* CeNF (#166), on the lattice of ThNF: DFT (PBEsol) bulk modulus 61 GPa
* ordered CsAl0.5In0.5C2O6 (#2): DFT-LDA calculated smallest direct gap 3.617 eV
* Fe2CoSn (#216): MS1 net magnetic moment 1.33 μB/atom
* Ag2HgSiSe3Te (#8), +1.5% biaxial strain in the (010) plane, other dimensions held: HSE06 hybrid DFT calculated smallest direct gap 0.814 eV, energy relative to the unstrained cell 3.904 meV/atom, mean in-plane stress, positive in tension 1.559 GPa
* FeNi2Ga (I4/mmm), on the lattice of FePt2Ga: DFT (PBEsol) density of states within about 0.2 eV of the Fermi level 1.071 states/eV per atom, mean Fermi velocity 2.403 10⁵ m/s, spin polarisation near the Fermi level -55.34 %, largest spin moment on one atom 2.925 μB, magnetocrystalline anisotropy (positive for an easy axis) 0.019 meV/atom, magnetocrystalline anisotropy per volume (positive for an easy axis) 0.224 MJ/m³
* LiTlO (#12): AFQMC cohesive energy 3.466 eV/atom
* Nb2V2C3 (#12): HSE06 hybrid DFT bulk modulus 251 GPa
* Na2TlInCl4 (#74): PET-MAD-S 1.6 (machine-learned potential) formation energy -1.56 eV/atom
* V2Sn (#139), +4.5% biaxial strain in the (001) plane: BLYP density of states within about 0.2 eV of the Fermi level 0.582 states/eV per atom, mean Fermi velocity 2.935 10⁵ m/s
* CaLi (#221): HSE06 hybrid DFT volume 32.5 Å³/atom
* LiS (dilithium disulfide) (#194): DFT (PBEsol) density 2.046 g/cm³, mean distance to the nearest neighbour 2.358 Å, lattice constant a 3.939 Å, lattice constant c 9.423 Å, mean distance from the S site to its first shell of neighbours 2.154 Å
* C6H4S4 (P-1), at 1 GPa: HSE12 calculated smallest direct gap 2.864 eV, hole mass (harmonic mean over directions) 1.964 m_e
* C4H4I2CdN2 (#15): rVV10 bulk modulus 17 GPa
* ordered Hg0.25Zn0.75S0.75Te0.25 (#160), +0.8% biaxial strain in the (0001) plane: DFT (PBEsol) volume 22.8 Å³/atom
* β-oxygen (O), at 1 GPa: TPSS net magnetic moment 1.00 μB/atom
* AgCu2In4 (#166): DFT (PBEsol) bulk modulus 75 GPa